DFT results

DFT (PBEsol) gives monoclinic ordered Cd$_{0.5}$Hg$_{0.5}$Se$_{0.75}$Te$_{0.25}$ (#6) ([100]–[001] shear strain: +4.5%) (remark: doubtful: the cell may not be fully relaxed) a shortest bond length from Se to its first coordination sphere of 2.633 Å.
DFT (PBE) predicts that TlGaSeTe (C2) has a shortest bond length from Se to its first coordination sphere of 2.480 Å and a longest Se–neighbour distance in the first coordination sphere of 2.904 Å.
DFT (PBE) predicts that beta-Ga$_2$Se$_3$ (#9) has a shortest bond length from Se to its first coordination sphere of 2.376 Å and a longest Se–neighbour distance in the first coordination sphere of 2.509 Å.
DFT (r2SCAN) predicts that monoclinic ordered CdS$_{0.5}$Se$_{0.25}$Te$_{0.25}$ (#8) has a shortest bond length from Se to its first coordination sphere of 2.651 Å and a longest Se–neighbour distance in the first coordination sphere of 2.692 Å.
DFT (PBE) gives monoclinic ordered Hf$_{0.25}$Zr$_{0.75}$Se$_2$ (#12) a shortest bond length from Se to its first coordination sphere of 2.663 Å and a longest Se–neighbour distance in the first coordination sphere of 3.009 Å.
rVV10 predicts that monoclinic ordered Sn$_{0.125}$Ge$_{0.875}$S$_{0.125}$Se$_{0.875}$ (#6) has a shortest bond length from Se to its first coordination sphere of 2.602 Å and a longest Se–neighbour distance in the first coordination sphere of 2.835 Å.
rev-vdW-DF2 predicts that monoclinic PbSeO$_3$ (#11) has a shortest bond length from Se to its first coordination sphere of 1.720 Å and a longest Se–neighbour distance in the first coordination sphere of 1.743 Å.
DFT (PBEsol) predicts that Cd5HgS3Se3 (Cm) has a shortest bond length from Se to its first coordination sphere of 2.612 Å and a longest Se–neighbour distance in the first coordination sphere of 2.645 Å.